Simulation summary

| Compound | System | Method | Remark | +1/0 trap level above the valence band edge of 4H-SiC [eV] | E_C − ε(+1/0) of 4H-SiC [eV] | Thermodynamic charge-state transition energy (+1/0) measured from the valence band top of amorphous SiO2 [eV] | (+1/0) charge transition level below the CBM of amorphous SiO2 [eV] |
|---|---|---|---|---|---|---|---|
| threefold-coordinated C atom with one dangling bond and three Si neighbours, near the interface between SiO2 and 4H-SiC(11-20) | 0.9 Å on the 4H-SiC side of interface 1 | HSE06 hybrid DFT | one site in one model; one charge is only metastable; this method failed its lab check | -0.14 | 3.27 | 2.27 | 5.21 |